amorphous In-Ga-O with In:Ga = 2:1, In atom (bonded to 7 O; 2.73 Å from the defect) at interstitial H (charge +1; as a hydroxyl; nearest metals In at 2.5 Å, In at 2.6 Å, In at 2.7 Å, In at 2.7 Å and Ga at 3.2 Å) by r²SCAN (remark: not checked against measurements; a learned potential made the glass; without the cell's charged background, about 0.2 eV higher per unit of positive charge; with the core hole its sign may differ) => initial-state In 1s binding energy relative to the average for indium in the defect-free film -0.06 eV, defect-induced initial-state shift in the In 1s binding energy of the same atom -0.03 eV
amorphous In-Zn-O with In:Zn = 2:1, In atom (with a share of the trapped electrons; neighbours O at 2.13, 2.17 and 2.25 Å; nearest metal Zn at 2.65 Å; 4.25 Å from the defect) at interstitial H (charge -1; as a hydroxyl; nearest metals Zn at 2.4 Å, Zn at 2.5 Å, Zn at 2.5 Å, Zn at 2.6 Å and In at 3.0 Å) by r²SCAN (remark: not checked against measurements; a learned potential made the glass; it may ionize in a larger cell; metals trap two of the electrons, and in HSE06 such forms are almost never as stable as charge +1; without the cell's charged background, about 0.2 eV higher per unit of positive charge; with the core hole its sign may differ) => initial-state In 1s binding energy relative to the average for indium in the defect-free film 0.18 eV, defect-induced initial-state shift in the In 1s binding energy of the same atom 0.07 eV
amorphous In-Zn-O with In:Zn = 5:1, In atom (bonded to 6 O; 3.13 Å from the defect) at interstitial H (charge -1; as a hydroxyl; nearest metals Zn at 2.2 Å, In at 2.4 Å, In at 2.5 Å, In at 2.7 Å and In at 3.1 Å) by r²SCAN (remark: not checked against measurements; a learned potential made the glass; the structure isn't a minimum in HSE06; it may ionize in a larger cell; metals trap two of the electrons, and in HSE06 such forms are almost never as stable as charge +1; includes a lasting rearrangement of the glass; without the cell's charged background, about 0.2 eV higher per unit of positive charge; with the core hole its sign may differ) => initial-state In 1s binding energy relative to the average for indium in the defect-free film -0.25 eV, defect-induced initial-state shift in the In 1s binding energy of the same atom 0.11 eV
amorphous phase of In-Ga-Zn-O with 3:2:1 cation stoichiometry, In atom (bonded to 5 O; 3.67 Å from the defect) at interstitial H (charge +1; as a hydroxyl; nearest metals Zn at 2.4 Å, In at 2.6 Å, Zn at 2.8 Å, Ga at 3.2 Å and Ga at 3.4 Å) by r²SCAN (remark: not checked against measurements; a learned potential made the glass; without the cell's charged background, about 0.2 eV higher per unit of positive charge; with the core hole its sign may differ) => initial-state In 1s binding energy relative to the average for indium in the defect-free film -0.11 eV, defect-induced initial-state shift in the In 1s binding energy of the same atom 0.12 eV
amorphous phase of In-Ga-Zn-O with 2:3:1 cation stoichiometry, In atom (bonded to 5 O; 3.81 Å from the defect) at an O vacancy holding one H (charge +1; as H on metal; the missing O was bonded to 1 In and 2 Ga; nearest metals Ga at 1.8 Å, In at 1.9 Å, Ga at 2.8 Å, Ga at 3.3 Å and Ga at 3.4 Å) by r²SCAN (remark: not checked against measurements; a learned potential made the glass; without the cell's charged background, about 0.2 eV higher per unit of positive charge; with the core hole its sign may differ) => initial-state In 1s binding energy relative to the average for indium in the defect-free film 0.10 eV, defect-induced initial-state shift in the In 1s binding energy of the same atom 0.14 eV
amorphous phase of In-Ga-Zn-O with 3:1:1 cation stoichiometry, In atom (neighbours O at 2.12, 2.17, 2.17, 2.20 and 2.36 Å; H at 1.93 Å; nearest metal In at 3.16 Å; 1.93 Å from the defect) at an O vacancy holding two H (charge +2; as one H on metal and a hydroxyl; the missing O was bonded to 3 In and 1 Zn; nearest metals In at 2.1 Å, In at 2.2 Å, Zn at 2.7 Å, In at 2.7 Å and Zn at 2.9 Å) by r²SCAN (remark: not checked against measurements; a learned potential made the glass; without the cell's charged background, about 0.2 eV higher per unit of positive charge; with the core hole its sign may differ) => initial-state In 1s binding energy relative to the average for indium in the defect-free film 0.17 eV, defect-induced initial-state shift in the In 1s binding energy of the same atom 0.26 eV
amorphous-phase In<sub>2</sub>O<sub>3</sub>, In atom (with a share of the trapped electrons; neighbours O at 2.09, 2.09, 2.14 and 2.63 Å; nearest metal In at 2.88 Å; 2.19 Å from the defect) at an O vacancy (charge 0; the missing O was bonded to 4 In; nearest metals In at 1.7 Å, In at 2.2 Å, In at 2.3 Å, In at 2.6 Å and In at 3.8 Å) by r²SCAN (remark: not checked against measurements; a learned potential made the glass; it may ionize in a larger cell; includes a lasting rearrangement of the glass; with the core hole its sign may differ) => initial-state In 1s binding energy relative to the average for indium in the defect-free film 0.57 eV, defect-induced initial-state shift in the In 1s binding energy of the same atom 0.60 eV
amorphous In-Ga oxide (In:Ga = 3:1), In atom (bonded to 6 O; to 5 O without the defect; 2.59 Å from the defect) at interstitial H (charge +1; as a hydroxyl; nearest metals In at 2.6 Å, In at 2.6 Å, In at 2.6 Å, In at 2.8 Å and In at 3.2 Å) by r²SCAN (remark: not checked against measurements; a learned potential made the glass; includes a lasting rearrangement of the glass; without the cell's charged background, about 0.2 eV higher per unit of positive charge; with the core hole its sign may differ) => initial-state In 1s binding energy relative to the average for indium in the defect-free film -0.06 eV, defect-induced initial-state shift in the In 1s binding energy of the same atom 0.20 eV
amorphous phase of In-Ga-Zn-O with 2:1:3 cation stoichiometry, In atom (bonded to 6 O; to 5 O without the defect; 3.39 Å from the defect) at an O vacancy (charge +2; the missing O was bonded to 1 Ga and 2 Zn; nearest metals Zn at 2.0 Å, Ga at 2.4 Å, Zn at 2.7 Å, Zn at 2.8 Å and Ga at 3.3 Å) by r²SCAN (remark: not checked against measurements; a learned potential made the glass; includes a lasting rearrangement of the glass; without the cell's charged background, about 0.2 eV higher per unit of positive charge; with the core hole its sign may differ) => initial-state In 1s binding energy relative to the average for indium in the defect-free film -0.26 eV, defect-induced initial-state shift in the In 1s binding energy of the same atom -0.33 eV
amorphous phase of In-Ga-Zn-O with 4:1:1 cation stoichiometry, In atom (bonded to 5 O; 3.00 Å from the defect) at an O vacancy with one H 3.7 Å away (charge -1; as H on metal; the missing O was bonded to 4 In; the metals nearest to the vacant site are Ga at 1.7 Å, In at 1.7 Å, In at 1.8 Å, In at 3.2 Å and Zn at 3.6 Å) by r²SCAN (remark: not checked against measurements; a learned potential made the glass; it may ionize in a larger cell; metals trap two of the electrons, and in HSE06 such forms are almost never as stable as charge +1; without the cell's charged background, about 0.2 eV higher per unit of positive charge; with the core hole its sign may differ) => initial-state In 1s binding energy relative to the average for indium in the defect-free film 0.15 eV, defect-induced initial-state shift in the In 1s binding energy of the same atom -0.24 eV